Computed values

With r²SCAN molecular dynamics, we obtain for the recoil ejection of HF from the surface of reconstructed amorphous SiO2 with free OH, plus 5.5 HF per nm² (E_recoil = 1.144 eV applied to HF as a whole along the outward surface normal, no covalent bond to the surface, F 2.78 Å below the topmost atom, 1.45 nm² surface cell, 0 K, one trajectory) (remark: may be off, as the trajectory didn't conserve energy well; a learned potential made the glass) a pull-back force on HF at 16.3 fs of 0.25 eV/Å, a pull-back force on HF at 32.8 fs of 0.18 eV/Å, a pull-back force on HF at 49.3 fs of 0.26 eV/Å, a pull-back force on HF at 68.8 fs of 0.20 eV/Å, a pull-back force on HF at 88.3 fs of 0.20 eV/Å and a pull-back force on HF at 109.3 fs of 0.27 eV/Å.